First-principles data

Compound; Symmetry; Theory; Remark; Result
AgSbCl4; C2/m; rVV10; -; average volume per atom 27.1 A^3/atom
cubic MoFe2Al; Fm-3m; PBEsol; not the ground state; frequency of the lowest Γ-point optical mode (negative values denote imaginary frequencies) 203.7 cm^-1